DFT results

| Crystal | Space group | Theory | Remark | Result |
|---|---|---|---|---|
| hexagonal Zr4TaNbN6 | #189 | DFT (r2SCAN) | - | total magnetic moment per atom 0.0 Bohr magnetons per atom |
| FeGeS2 | Pnma | r2SCAN+rVV10 | - | maximum on-site magnetic moment 3.09 μ_B; μ0M 0.00 T; energy gain of the FM state over the most stable alternative spin configuration -126 meV per magnetic atom |
| cubic MgZn3S4 | #215 | DFT (r2SCAN) | - | density 3.56 g/cc; E_compound − E_competing phases 19 meV atom⁻¹; cohesive energy per atom 3.38 eV atom⁻¹ |
| monoclinic Zn3GaN3 | #10 | hybrid DFT (HSE06) | - | calculated minimum direct band gap 1.19 eV |
| tetragonal Sr2YMnO5 | #113 | r2SCAN+U | the magnetic order is undecided | maximum on-site magnetic moment 3.32 μ_B; μ0M 0.37 T; absolute value of the spin polarization at EF 100 %; energy gain of the FM state over the most stable alternative spin configuration -1 meV per magnetic atom |
| tetragonal FeGaGe2 | #139 | DFT (r2SCAN) | - | total magnetic moment per atom 0.0 Bohr magnetons per atom |
| hexagonal SrCo6O11 | #194 | r2SCAN+U | - | density 5.94 g/cc; E_compound − E_competing phases 40 meV atom⁻¹ |
| monoclinic V2GeAs | #11 | DFT (r2SCAN) | - | incompressibility 92 GPa |
| γ-P3N5(100) | - | DFT (r2SCAN) | - | valence band maximum below the vacuum level 7.8 eV |
| rhombohedral CaNi5N4 | #166 | DFT (r2SCAN) | - | formation energy per atom 0.0 eV atom⁻¹ |
| monoclinic TlLa2InO6 | #14 | hybrid DFT (HSE06) | - | calculated bandgap 2.9 eV |
| rhombohedral Mn3MoO6 | #148 | hybrid DFT (HSE06) | - | calculated minimum direct band gap 1.64 eV |